Computed values

* a-SiO2/a-InGaZnO4 interface with a nearby oxygen vacancy, 6.4 Å into the amorphous InGaZnO4 from interface 1, total charge 0, reaction: the O vacancy + H2 → 2 H on its cations: HISS + transition-state theory with a kT/h prefactor (remark: one path at one site in one model; not checked against measurements) log10 of the ZPE-corrected reverse rate constant in s⁻¹ at 125 °C -6.5, log10 of the ZPE-corrected reverse rate constant in s⁻¹ at 400 °C 1.6
* SiO2/Si0.75Ge0.25(001) interface with the Si0.75Ge0.25 strained to Si, Si dangling bond (backed by two Si and one Ge, a model of the Pb1 centre) near the interface, 1.0 Å into the Si0.75Ge0.25 from interface 1, total charge 0, reaction: Si-H + HF → Si-F + H2: HSE06 + transition-state theory with a kT/h prefactor (remark: one path at one site in one model; the products have a lower arrangement; not checked against measurements) log10 of the ZPE-corrected reverse rate constant in s⁻¹ at 125 °C -5.9, log10 of the ZPE-corrected reverse rate constant in s⁻¹ at 400 °C 2.0
* an O vacancy near the interface of HfSiO4 on Si(001), 0.4 Å into the amorphous HfSiO4 from interface 1, the upper (001) face of Si against HfSiO4, total charge +1, reaction: H in the O vacancy → the vacancy + H on a nearby anion: HISS + transition-state theory with a kT/h prefactor (remark: one path at one site in one model; the products have a lower arrangement; not checked against measurements) log10 of the ZPE-corrected reverse rate constant in s⁻¹ at 125 °C 8.9, log10 of the ZPE-corrected reverse rate constant in s⁻¹ at 400 °C 10.7
* C dangling bond with three Si back bonds near the interface of SiO2 on 4H-SiC{0001} polar faces, 0.8 Å into the 4H-SiC from interface 2, the C face, (000-1), of 4H-SiC against SiO2, total charge 0, reaction: C-F + H2O → C-OH + HF: RPBE + transition-state theory with a kT/h prefactor (remark: one path at one site in one model; an end point may not be fully relaxed; not checked against measurements) log10 of the ZPE-corrected reverse rate constant in s⁻¹ at 125 °C -40.1, log10 of the ZPE-corrected reverse rate constant in s⁻¹ at 400 °C -18.2
* Si dangling bond (backed by one Ge, one O and one Si) near the interface of HfO2/SiO2 on Si0.75Ge0.25(001) strained to Si, 0.6 Å into the Si0.75Ge0.25 from interface 1, the upper (001) face of Si0.75Ge0.25 against SiO2, total charge 0, reaction: Si• + NH3 → Si-NH2 + H: HISS + transition-state theory with a kT/h prefactor (remark: one path at one site in one model; the bonds that change differ from those named; the released atom ends up bonded, not free; the products have a lower arrangement; not checked against measurements) log10 of the ZPE-corrected reverse rate constant in s⁻¹ at 125 °C 9.3, log10 of the ZPE-corrected reverse rate constant in s⁻¹ at 400 °C 11.0
* a Si dangling bond (backed by two O and one Si) near the interface of SiO2 on Si(110), 1.4 Å into the amorphous SiO2 from interface 1, total charge 0, reaction: Si-H + HF → Si-F + H2: RPBE + transition-state theory with a kT/h prefactor (remark: one path at one site in one model; the products have a lower arrangement; not checked against measurements) log10 of the ZPE-corrected reverse rate constant in s⁻¹ at 125 °C -9.7, log10 of the ZPE-corrected reverse rate constant in s⁻¹ at 400 °C -0.2
* regular O site near the interface between amorphous In3GaZn2O8 and amorphous Al2O3 on top of it, 3.9 Å into the amorphous In3GaZn2O8 from interface 1, total charge +1, reaction: O-H → H on another O, sought towards the channel's middle: HSE06 + transition-state theory with a kT/h prefactor (remark: one path at one site in one model; may include a change elsewhere in the stack; more than one step, with one saddle converged; the products have a lower arrangement; not checked against measurements) log10 of the ZPE-corrected reverse rate constant in s⁻¹ at 125 °C 8.9, log10 of the ZPE-corrected reverse rate constant in s⁻¹ at 400 °C 10.7
* Ge dangling bond with three Ge back-bonds in the near-interface region of Ge(001) covered by GeO2, 0.9 Å into the Ge from interface 1, total charge 0, reaction: Ge-H + H2O → Ge-OH + H2: RPBE + transition-state theory with a kT/h prefactor (remark: one path at one site in one model; the products have a lower arrangement; not checked against measurements) log10 of the ZPE-corrected reverse rate constant in s⁻¹ at 125 °C 4.1, log10 of the ZPE-corrected reverse rate constant in s⁻¹ at 400 °C 8.0
* regular O site near the interface between amorphous InGaZn4O7 and amorphous HfO2 on top of it, 6.6 Å into the amorphous InGaZn4O7 from interface 2, total charge +1, reaction: O-H → H on another O, sought towards the channel's middle: r2SCAN + transition-state theory with a kT/h prefactor (remark: one path at one site in one model; not checked against measurements) log10 of the ZPE-corrected reverse rate constant in s⁻¹ at 125 °C 9.5, log10 of the ZPE-corrected reverse rate constant in s⁻¹ at 400 °C 11.1
* an N dangling bond (backed by two Si) near the interface of Si3N4 on Si(001), 4.4 Å into the amorphous Si3N4 from interface 1, total charge 0, reaction: N• + H2 → N-H + H: r2SCAN+rVV10 + transition-state theory with a kT/h prefactor (remark: one path at one site in one model; the products have a lower arrangement; not checked against measurements) log10 of the ZPE-corrected reverse rate constant in s⁻¹ at 125 °C 8.7, log10 of the ZPE-corrected reverse rate constant in s⁻¹ at 400 °C 10.6